{"formula": "RuCoNiAl3", "sg": "P4mm", "case": "-1% biaxial strain in the (110) plane", "xc": "MACE-MPA-0 (machine-learned potential)", "minimum optical phonon frequency ω_min at the Γ point (imaginary modes negative) [cm^-1]": 123.6}
{"formula": "ordered Ge₀.₉Si₀.₁", "sg": "I4̄", "xc": "MACE-MPA-0 (machine-learned potential)", "elastic stiffness constant C44 [GPa]": 54.81, "ν_VRH": 0.259, "Vickers hardness predicted by an empirical model [GPa]": 6.526, "longitudinal sound velocity vl (polycrystalline) [km s⁻¹]": 5.192, "vt (polycrystal) [km s⁻¹]": 2.963, "θD from elastic constants [K]": 344.7}
{"formula": "Mg₃PCl₃", "sg": "Pm3̄m", "xc": "PET-OMat-S (machine-learned potential)", "G_Hill [GPa]": 35.85, "Hill Young's modulus EH [GPa]": 88.13, "elastic stiffness constant C11 [GPa]": 104.2, "elastic stiffness constant C12 [GPa]": 29.24, "elastic stiffness constant C44 [GPa]": 34.80, "ν_VRH": 0.229}
{"formula": "PtWV₆", "sg": "I4/mmm", "xc": "HSE06", "elastic stiffness constant C33 [GPa]": 421.9, "elastic stiffness constant C44 [GPa]": 63.79, "ν_VRH": 0.339, "longitudinal sound velocity vl (polycrystalline) [km s⁻¹]": 5.893, "vt (polycrystal) [km s⁻¹]": 2.912, "θD from elastic constants [K]": 409.3}
{"formula": "V₂MgS₂O₄", "sg": "C2/m", "xc": "SCAN", "remark": "doubtful: it includes the strain energy of another functional's geometry", "energy relative to the composition-weighted average of MgV₂O₆ and MgV₂S₆ in their C2/m forms [meV atom⁻¹]": 5.146}
{"formula": "Al5NP3As", "sg": "Imm2", "xc": "GFN1-xTB (tight binding)", "bulk modulus [GPa]": 72}
{"formula": "Ac₂CdO₄", "sg": "I4/mmm", "case": "on the lattice of MgAc2O4", "xc": "N12", "average DOS within approximately ±0.2 eV of the Fermi level [states/eV per atom]": 0.064}
{"formula": "AuV₂C", "sg": "R3̄m", "xc": "PET-OMat-S (machine-learned potential)", "elastic stiffness constant C44 [GPa]": 76.38, "ν_VRH": 0.294, "longitudinal sound velocity vl (polycrystalline) [km s⁻¹]": 5.281, "vt (polycrystal) [km s⁻¹]": 2.853, "θD from elastic constants [K]": 407.4}
{"formula": "TiGe₂O₆", "sg": "P3̄1m", "xc": "LDA", "ΔEf [eV per atom]": -2.45}
{"formula": "IrLiTe₂", "sg": "P3̄m1", "xc": "r2SCAN", "remark": "doubtful", "static k value": 21.9}
{"formula": "RbLi2InCl6", "sg": "R-3", "xc": "HLE16", "remark": "doubtful", "harmonic mean of the directional hole effective masses [m0]": 2.777}
{"formula": "hexagonal Sb₂Te", "xc": "HSE06+D3(BJ)", "atomic volume [A^3/atom]": 29.6}
{"formula": "SrCr2C2", "sg": "I4/mmm", "case": "+0.5% biaxial strain in the (001) plane", "xc": "r2SCAN", "net spin moment [μB/atom]": 0.81}
{"formula": "Sn₂RuNiLa", "sg": "I4̄m2", "xc": "r2SCAN+rVV10", "average DOS within approximately ±0.2 eV of the Fermi level [states/eV per atom]": 0.692}
{"formula": "ordered In₀.₂₅Ga₀.₇₅P₀.₇₅As₀.₂₅", "sg": "R3m", "case": "-1.5% biaxial strain in the (0001) plane, other dimensions held", "xc": "HSE06", "remark": "without LO-TO splitting", "highest Γ-point phonon frequency [cm^-1]": 383}
{"formula": "γ-iron disilicide", "xc": "PBEsol", "minimum optical phonon frequency ω_min at the Γ point (imaginary modes negative) [cm^-1]": 310.8}